Simulation summary

With LAK, we obtain for LaPdTl (P-62m, hexagonal) (r2SCAN structure) a ballistic conductance per area (across the (0001) plane) of 0.489 ×10¹⁵ S/m², a ballistic conductance per area (across the (10-10) plane) of 0.299 ×10¹⁵ S/m², a ballistic conductance per area (across the (11-20) plane) of 0.293 ×10¹⁵ S/m² and a ballistic conductance per area (across the (10-11) plane) of 0.478 ×10¹⁵ S/m².
Calculations on wurtzite AlN with Sc on 8.33% of the cation sites (stress-free, one quasi-random Al44Sc4N48 cell, single domain) with DFT-HSE06 yield a piezoelectric constant e33 of 1.77 C/m², a piezoelectric constant e31 of -0.64 C/m², a piezoelectric constant e15 of -0.30 C/m² and a piezoelectric constant e31,f of a clamped film of -1.29 C/m².
With RPBE + harmonic transition-state theory on rescaled r2SCAN geometries and vibrations, we obtain for migration of the N interstitial in Zr (P6_3/mmc, hexagonal) (in the slowest direction, nearly isotropic) (remark: the same calculation in r2SCAN missed its lab check on diffusivities) a log10 of the diffusivity in m²/s (100 °C) of -36.1, a log10 of the diffusivity in m²/s (400 °C) of -22.7, a log10 of the diffusivity in m²/s (800 °C) of -16.5, an activation energy of diffusion (Arrhenius slope at 400 °C) of 2.22 eV and a log10 of the diffusion prefactor D0 in m²/s (400 °C) of -6.0.
With DFT-PBEsol, we obtain for a single Ru adatom on one layer of pseudomorphic Ni on Ru(0001) (remark: the same calculation in r2SCAN+rVV10 missed its lab check on metal adatoms; the added element's arrangement is assumed; one such structure, met by chance) an adsorption energy from the free atom, once it has entered or rearranged the surface of -6.421 eV.
Calculations on randomly distributed Si vacancies in Mo3Si (Pm-3n, cubic) (3.1 per 100 lattice sites, or 12% of the Si sites) with DFT-PBEsol yield a density of states at the Fermi level of 0.50 states/(eV atom).
With DFT (LDA), we obtain for a rutile TiO2 supercell (16 formula units) with 1 Be substituting for Ti and 2 F for O (lowest arrangement found, stress-free, space group P1, the ideal rutile cell's axes a ≤ b) (remark: the same calculation in PBEsol on the r2SCAN+rVV10 structure missed its lab check; the rutile cell is partly reconstructed; the rutile cell can't hold a distortion that may lower it) an optical permittivity along a of 6.66, an optical permittivity along b of 6.79 and an optical permittivity along c of 7.67.
With r2SCAN+rVV10 with HSE06 band edges, we obtain for Co(In) in ordered In0.75Al0.25As (P-43m, cubic) (an ordered alloy, in the growth that favours it most, with chemical potentials relative to the elements of -0.22 eV for Co and -0.36 eV for In) (remark: not converged with the cell's size; not checked against measurements) a formation energy with Fermi level at valence band top (charge 0) of 1.85 eV.
With DFT-r2SCAN, we obtain for an O atom (bonded to 2 In, 1 Ga and 1 Zn; 3.23 Å from the defect) at an O vacancy (charge +2; the missing O was bonded to 3 In; nearest metals In at 2.3 Å, In at 2.6 Å, In at 2.7 Å, Ga at 2.8 Å and Ga at 3.1 Å) in amorphous InGaZnO4 (cooled at 3 K/ps) (remark: not checked against measurements; a learned potential made the glass; without the cell's charged background, about 0.2 eV higher per unit of positive charge; with the core hole its sign may differ) an initial-state O 1s binding-energy shift (relative to its element's mean in the defect-free film) of 0.59 eV and an initial-state O 1s binding-energy shift (relative to the same atom without the defect) of 0.11 eV.